DFT results

formula  symmetry  case  functional  remark  result
ordered Mg₀.₂₅Hg₀.₂₅Zn₀.₅Te  I-42m  -  r2SCAN+rVV10  -  largest principal value of the r2SCAN BTE lattice thermal conductivity tensor at 300 K 2.38 W m⁻¹ K⁻¹
B1 Ca1 O18 Sc9 Zr1  P6₃/m  -  DFT (r2SCAN)  -  largest principal value of the r2SCAN BTE lattice thermal conductivity tensor at 300 K 3.55 W m⁻¹ K⁻¹
SrTeO4  Pbcn  -  DFT (r2SCAN)  -  largest principal value of the r2SCAN BTE lattice thermal conductivity tensor at 300 K 3.95 W m⁻¹ K⁻¹
Tm5Pt2Te2  Cmcm  temperature: 300  DFT (r2SCAN)  without scattering by electrons; metallic, and in good metals electrons carry most of the heat; the lattice part leaves out scattering by electrons, so may be too high  largest principal value of the r2SCAN BTE lattice thermal conductivity tensor at 300 K 1.41 W m⁻¹ K⁻¹; lattice contribution to the thermal conductivity at 300 K (directional average, single isotope per element, r2SCAN + BTE) 1.05 W m⁻¹ K⁻¹; κL along a at 300 K (BTE, r2SCAN) 1.41 W m⁻¹ K⁻¹; κph(300 K) parallel to b from the Peierls–Boltzmann equation at the r²SCAN level 0.98 W m⁻¹ K⁻¹; r2SCAN BTE lattice thermal conductivity along c at 300 K 0.76 W m⁻¹ K⁻¹
Cs1 O2 Tl1  P6₃/mmc  -  DFT (r2SCAN)  -  largest principal value of the r2SCAN BTE lattice thermal conductivity tensor at 300 K 3.49 W m⁻¹ K⁻¹
O9 Sr4 Ta2  P-3c1  -  DFT (r2SCAN)  -  largest principal value of the r2SCAN BTE lattice thermal conductivity tensor at 300 K 2.08 W m⁻¹ K⁻¹
Ag2 Hg1 O2  P4₃2₁2  -  DFT (r2SCAN)  -  largest principal value of the r2SCAN BTE lattice thermal conductivity tensor at 300 K 2.44 W m⁻¹ K⁻¹
Ge1 Mg4 N4  P-1  temperature: 300  DFT (r2SCAN)  -  largest principal value of the r2SCAN BTE lattice thermal conductivity tensor at 300 K 15.15 W m⁻¹ K⁻¹; lattice contribution to the thermal conductivity at 300 K (directional average, single isotope per element, r2SCAN + BTE) 14.21 W m⁻¹ K⁻¹; four-phonon scattering rate of heat-carrying phonons normalized to their total rate at 300 K (Boltzmann equation, r2SCAN functional) 2.8 %; Λ at κ_cum/κL = 0.5 (r2SCAN phonon BTE, 300 K) 58.9 nm; κL along a at 300 K (BTE, r2SCAN) 13.93 W m⁻¹ K⁻¹; κph(300 K) parallel to b from the Peierls–Boltzmann equation at the r²SCAN level 13.69 W m⁻¹ K⁻¹
Be1 S4 Zn3  I-42m  temperature: 300  DFT (r2SCAN)  -  largest principal value of the r2SCAN BTE lattice thermal conductivity tensor at 300 K 19.53 W m⁻¹ K⁻¹; lattice contribution to the thermal conductivity at 300 K (directional average, single isotope per element, r2SCAN + BTE) 19.97 W m⁻¹ K⁻¹; four-phonon scattering rate of heat-carrying phonons normalized to their total rate at 300 K (Boltzmann equation, r2SCAN functional) 10.0 %; Λ at κ_cum/κL = 0.5 (r2SCAN phonon BTE, 300 K) 245.2 nm; κL along a at 300 K (BTE, r2SCAN) 18.39 W m⁻¹ K⁻¹; κph(300 K) parallel to b from the Peierls–Boltzmann equation at the r²SCAN level 18.39 W m⁻¹ K⁻¹
stannite-type silver zinc tin sulfide  -  -  r2SCAN+rVV10  -  largest principal value of the r2SCAN BTE lattice thermal conductivity tensor at 300 K 1.41 W m⁻¹ K⁻¹
BTGS  P321  -  DFT (r2SCAN)  -  largest principal value of the r2SCAN BTE lattice thermal conductivity tensor at 300 K 3.70 W m⁻¹ K⁻¹
Al1 Cd1 Sb1 Se1  I2₁2₁2₁  temperature: 300  r2SCAN+rVV10  -  largest principal value of the r2SCAN BTE lattice thermal conductivity tensor at 300 K 1.94 W m⁻¹ K⁻¹; lattice contribution to the thermal conductivity at 300 K (directional average, single isotope per element, r2SCAN + BTE) 1.74 W m⁻¹ K⁻¹; four-phonon scattering rate of heat-carrying phonons normalized to their total rate at 300 K (Boltzmann equation, r2SCAN functional) 26.3 %; Λ at κ_cum/κL = 0.5 (r2SCAN phonon BTE, 300 K) 98.8 nm; κL along a at 300 K (BTE, r2SCAN) 1.54 W m⁻¹ K⁻¹; κph(300 K) parallel to b from the Peierls–Boltzmann equation at the r²SCAN level 1.94 W m⁻¹ K⁻¹
In5 P3 S3  Pmm2  -  DFT (r2SCAN)  -  largest principal value of the r2SCAN BTE lattice thermal conductivity tensor at 300 K 10.40 W m⁻¹ K⁻¹
Ag1 Be2 Ga1 Te4  I-42m  -  r2SCAN+rVV10  -  largest principal value of the r2SCAN BTE lattice thermal conductivity tensor at 300 K 7.60 W m⁻¹ K⁻¹
chalcopyrite lithium gallium telluride  I-42d  -  r2SCAN+rVV10  -  largest principal value of the r2SCAN BTE lattice thermal conductivity tensor at 300 K 7.20 W m⁻¹ K⁻¹
ordered Mg₀.₂₅Hg₀.₂₅Cd₀.₅S  I-42m  -  r2SCAN+rVV10  -  largest principal value of the r2SCAN BTE lattice thermal conductivity tensor at 300 K 2.10 W m⁻¹ K⁻¹
chalcopyrite BeGeN₂  -  temperature: 300  DFT (r2SCAN)  -  largest principal value of the r2SCAN BTE lattice thermal conductivity tensor at 300 K 88.18 W m⁻¹ K⁻¹; lattice contribution to the thermal conductivity at 300 K (directional average, single isotope per element, r2SCAN + BTE) 95.26 W m⁻¹ K⁻¹; four-phonon scattering rate of heat-carrying phonons normalized to their total rate at 300 K (Boltzmann equation, r2SCAN functional) 1.2 %; Λ at κ_cum/κL = 0.5 (r2SCAN phonon BTE, 300 K) 256.8 nm; κL along a at 300 K (BTE, r2SCAN) 74.18 W m⁻¹ K⁻¹; κph(300 K) parallel to b from the Peierls–Boltzmann equation at the r²SCAN level 74.18 W m⁻¹ K⁻¹
ordered Ga₀.₅Al₀.₅N  Pna2₁  temperature: 300  DFT (r2SCAN)  -  largest principal value of the r2SCAN BTE lattice thermal conductivity tensor at 300 K 109.07 W m⁻¹ K⁻¹; lattice contribution to the thermal conductivity at 300 K (directional average, single isotope per element, r2SCAN + BTE) 112.68 W m⁻¹ K⁻¹; four-phonon scattering rate of heat-carrying phonons normalized to their total rate at 300 K (Boltzmann equation, r2SCAN functional) 2.0 %; Λ at κ_cum/κL = 0.5 (r2SCAN phonon BTE, 300 K) 798.9 nm; κL along a at 300 K (BTE, r2SCAN) 107.67 W m⁻¹ K⁻¹; κph(300 K) parallel to b from the Peierls–Boltzmann equation at the r²SCAN level 107.86 W m⁻¹ K⁻¹
Ag1 Ga1 Mg2 Te4  I-42m  -  DFT (r2SCAN)  -  largest principal value of the r2SCAN BTE lattice thermal conductivity tensor at 300 K 2.75 W m⁻¹ K⁻¹
Al1 C1 N1 Si1  Pmn2₁  -  DFT (r2SCAN)  -  largest principal value of the r2SCAN BTE lattice thermal conductivity tensor at 300 K 295.01 W m⁻¹ K⁻¹
Cu1 Ga1 S1 Se1  Cc  temperature: 300  DFT (r2SCAN)  -  largest principal value of the r2SCAN BTE lattice thermal conductivity tensor at 300 K 8.26 W m⁻¹ K⁻¹; lattice contribution to the thermal conductivity at 300 K (directional average, single isotope per element, r2SCAN + BTE) 7.49 W m⁻¹ K⁻¹; four-phonon scattering rate of heat-carrying phonons normalized to their total rate at 300 K (Boltzmann equation, r2SCAN functional) 11.4 %; Λ at κ_cum/κL = 0.5 (r2SCAN phonon BTE, 300 K) 153.0 nm; κL along a at 300 K (BTE, r2SCAN) 7.54 W m⁻¹ K⁻¹; κph(300 K) parallel to b from the Peierls–Boltzmann equation at the r²SCAN level 6.49 W m⁻¹ K⁻¹
ordered CuGa₀.₅Al₀.₅Te₂  I-4  temperature: 300  DFT (r2SCAN)  -  largest principal value of the r2SCAN BTE lattice thermal conductivity tensor at 300 K 11.05 W m⁻¹ K⁻¹; lattice contribution to the thermal conductivity at 300 K (directional average, single isotope per element, r2SCAN + BTE) 11.21 W m⁻¹ K⁻¹; four-phonon scattering rate of heat-carrying phonons normalized to their total rate at 300 K (Boltzmann equation, r2SCAN functional) 15.0 %; Λ at κ_cum/κL = 0.5 (r2SCAN phonon BTE, 300 K) 215.3 nm; κL along a at 300 K (BTE, r2SCAN) 11.05 W m⁻¹ K⁻¹; κph(300 K) parallel to b from the Peierls–Boltzmann equation at the r²SCAN level 11.05 W m⁻¹ K⁻¹
Hg2ZnTe3  Cc  -  r2SCAN+rVV10  -  largest principal value of the r2SCAN BTE lattice thermal conductivity tensor at 300 K 0.64 W m⁻¹ K⁻¹
Be4 Cd1 Te5  I-4  temperature: 300  r2SCAN+rVV10  -  largest principal value of the r2SCAN BTE lattice thermal conductivity tensor at 300 K 11.95 W m⁻¹ K⁻¹; lattice contribution to the thermal conductivity at 300 K (directional average, single isotope per element, r2SCAN + BTE) 12.62 W m⁻¹ K⁻¹; four-phonon scattering rate of heat-carrying phonons normalized to their total rate at 300 K (Boltzmann equation, r2SCAN functional) 7.0 %; Λ at κ_cum/κL = 0.5 (r2SCAN phonon BTE, 300 K) 184.1 nm; κL along a at 300 K (BTE, r2SCAN) 11.95 W m⁻¹ K⁻¹; κph(300 K) parallel to b from the Peierls–Boltzmann equation at the r²SCAN level 11.95 W m⁻¹ K⁻¹
Ba2CdTe3  Pnma  -  r2SCAN+rVV10  -  largest principal value of the r2SCAN BTE lattice thermal conductivity tensor at 300 K 1.37 W m⁻¹ K⁻¹
B3 beryllium telluride  -  temperature: 300  r2SCAN+rVV10  -  largest principal value of the r2SCAN BTE lattice thermal conductivity tensor at 300 K 83.50 W m⁻¹ K⁻¹; lattice contribution to the thermal conductivity at 300 K (directional average, single isotope per element, r2SCAN + BTE) 169.25 W m⁻¹ K⁻¹; four-phonon scattering rate of heat-carrying phonons normalized to their total rate at 300 K (Boltzmann equation, r2SCAN functional) 10.6 %; Λ at κ_cum/κL = 0.5 (r2SCAN phonon BTE, 300 K) 176.9 nm; κL along a at 300 K (BTE, r2SCAN) 83.50 W m⁻¹ K⁻¹; κph(300 K) parallel to b from the Peierls–Boltzmann equation at the r²SCAN level 83.50 W m⁻¹ K⁻¹
BeCdSn2As4  I-4  -  DFT (r2SCAN)  -  largest principal value of the r2SCAN BTE lattice thermal conductivity tensor at 300 K 12.91 W m⁻¹ K⁻¹
orthorhombic copper zinc silicon sulfide  -  -  DFT (r2SCAN)  -  largest principal value of the r2SCAN BTE lattice thermal conductivity tensor at 300 K 8.53 W m⁻¹ K⁻¹
Al1 In1 O6 Zn3  R3m  -  DFT (r2SCAN)  -  largest principal value of the r2SCAN BTE lattice thermal conductivity tensor at 300 K 30.56 W m⁻¹ K⁻¹
As1 Cu1 Ga2 Te2  I-4m2  -  DFT (r2SCAN)  -  largest principal value of the r2SCAN BTE lattice thermal conductivity tensor at 300 K 15.23 W m⁻¹ K⁻¹
silver indium telluride  I-42d  -  DFT (r2SCAN)  -  largest principal value of the r2SCAN BTE lattice thermal conductivity tensor at 300 K 2.00 W m⁻¹ K⁻¹
Sn2P2Se6  Pc  -  r2SCAN+rVV10  -  largest principal value of the r2SCAN BTE lattice thermal conductivity tensor at 300 K 0.66 W m⁻¹ K⁻¹